First-principles data

Q: What does r²SCAN+rVV10 give for Zn5Ga10Se12S8 [#82]?
A: The donor level depth EC − ED (hydrogenic model) is 29.8 meV, the effective donor Bohr radius aD is 25.5 Å and the effective static dielectric constant seen by a point charge is 9.5.

Task: estimate the r2SCAN meta-GGA result for zinc(II) oxide [#71].
Answer: donor level depth EC − ED (hydrogenic model) 4.7 meV, effective donor Bohr radius aD 57.0 Å and effective static dielectric constant seen by a point charge 28.7

Q: What does r2SCAN meta-GGA give for La3GaOS5 [#62]?
A: The donor level depth EC − ED (hydrogenic model) is 26.96 meV, the effective donor Bohr radius aD is 13.7 Å and the effective static dielectric constant seen by a point charge is 19.2.

Task: estimate the r²SCAN+rVV10 result for NaInSe2 [#166].
Answer: donor level depth EC − ED (hydrogenic model) 28.21 meV, effective donor Bohr radius aD 17.1 Å and effective static dielectric constant seen by a point charge 14.9

Q: What does r2SCAN meta-GGA give for Cu2B2SeS3 [#5]?
A: The donor level depth EC − ED (hydrogenic model) is 73.4 meV, the effective donor Bohr radius aD is 10.5 Å and the effective static dielectric constant seen by a point charge is 9.3.

Task: estimate the r²SCAN+rVV10 result for Li4BaSb2 [#166].
Answer: donor level depth EC − ED (hydrogenic model) 31.8 meV, effective donor Bohr radius aD 14.2 Å and effective static dielectric constant seen by a point charge 15.7

Q: What does r2SCAN meta-GGA give for Ag2Hg2SiTeS4 [#4]?
A: The donor level depth EC − ED (hydrogenic model) is 9.8 meV, the effective donor Bohr radius aD is 48.2 Å and the effective static dielectric constant seen by a point charge is 15.2.

Q: What does r2SCAN meta-GGA give for Zn3GeAs2S2 [#115]?
A: The donor level depth EC − ED (hydrogenic model) is 12.3 meV, the effective donor Bohr radius aD is 50.7 Å and the effective static dielectric constant seen by a point charge is 11.5.

Q: What does r2SCAN meta-GGA give for LiLu3Cu2S6 [#157]?
A: The donor level depth EC − ED (hydrogenic model) is 117.9 meV, the effective donor Bohr radius aD is 4.7 Å and the effective static dielectric constant seen by a point charge is 12.9.

Task: estimate the r2SCAN meta-GGA result for TlGa12As13 [#146].
Answer: donor level depth EC − ED (hydrogenic model) 2.6 meV, effective donor Bohr radius aD 187.9 Å and effective static dielectric constant seen by a point charge 14.8

Task: estimate the r2SCAN meta-GGA result for LiBaMgInSe4 [I-4].
Answer: donor level depth EC − ED (hydrogenic model) 40.4 meV, effective donor Bohr radius aD 17.4 Å and effective static dielectric constant seen by a point charge 10.3

Task: estimate the r2SCAN meta-GGA result for MgGa2GeN4 [P-42m].
Answer: donor level depth EC − ED (hydrogenic model) 32.6 meV, effective donor Bohr radius aD 23.4 Å and effective static dielectric constant seen by a point charge 9.4

Q: What does r²SCAN+rVV10 give for Hg2Zn2TeSe3 [C2]?
A: The donor level depth EC − ED (hydrogenic model) is 2.4 meV, the effective donor Bohr radius aD is 181.3 Å and the effective static dielectric constant seen by a point charge is 16.3.